Simulation summary

Task: estimate the r2SCAN result for beryllium incorporated on the boron sublattice in zinc-blende BN (charge state -1).
Answer: beryllium–nitrogen distance for the 4 closest nitrogen neighbors 1.65 angstrom and Be–N bond-stretching force constant (4 nearest N neighbours) 8.8 eV/Å²

Q: What does r2SCAN give for Be on Si's site in β-Si3N4 [P63/m] (charge -2)?
A: The distance between Be and its nearest N neighbour is 1.73 angstrom, the Be–N stretching force constant for the nearest N atom is 3.8 eV/Å², the d(Be–N) for the 2nd closest N atom is 1.75 angstrom, the Be–N stretching force constant for the 2nd nearest N atom is 3.4 eV/Å², the beryllium–nitrogen separation for the 3rd to 4th closest neighbouring nitrogen atoms is 1.75 angstrom and the spring constant for stretching between beryllium and the 3rd to 4th closest nitrogen atoms is 3.1 eV/Å².